Computed values

DFT-r2SCAN run on trigonal Ba3SrRh2O9 in P-3m1 finished: Ba 5p orbital occupancy per atom = 5.9, occupied Ba 5p band center relative to the Fermi level = -11.59 eV, Rh 4d orbital occupancy per atom = 6.7, occupied Rh 4d band center relative to the Fermi level = -4.45 eV, O 2p orbital occupancy per atom = 5.0, occupied O 2p band center relative to the Fermi level = -2.79 eV
r2SCAN+rVV10 run on monoclinic AuMo6Te6 in C2 finished: Au 5d orbital occupancy per atom = 9.7, occupied Au 5d band center relative to the Fermi level = -4.27 eV, Mo 4d orbital occupancy per atom = 5.2, occupied Mo 4d band center relative to the Fermi level = -2.33 eV, Te 5s orbital occupancy per atom = 1.8, occupied Te 5s band center relative to the Fermi level = -11.23 eV
DFT-r2SCAN run on Mg6AgGa2 in C2/m finished: Ag 4d orbital occupancy per atom = 9.9, occupied Ag 4d band center relative to the Fermi level = -5.52 eV, Ga 4s orbital occupancy per atom = 1.7, occupied Ga 4s band center relative to the Fermi level = -6.34 eV, Ga 4p orbital occupancy per atom = 3.6, occupied Ga 4p band center relative to the Fermi level = -2.77 eV
DFT-r2SCAN run on tetragonal RhIr2Ga4 in I4/mmm finished: Ga 4p orbital occupancy per atom = 2.1, occupied Ga 4p band center relative to the Fermi level = -4.92 eV